First-principles data

HSE06 hybrid DFT predicts that substitutional Y on the Si site in 4H-CSi in P6$_{3}$mc (4H, site Si_k, charge 0, 2S = 1) (remark: rough, as its electronic state depends on the k-points) has an Y–C distance to the 2 nearest C neighbors of 2.19 angstrom, a radial force constant k$_{r}$ between Y and each of its 2 nearest C neighbours of 11.8 eV/Å², a 3rd shortest Y–C interatomic distance of 2.21 angstrom, an Y–C stretching force constant for the 3rd nearest C atom of 10.7 eV/Å², a d(Y–C) for the 4th nearest C atom of 2.24 angstrom and a bond-stretching force constant k between Y and its 4th closest C atom of 10.1 eV/Å².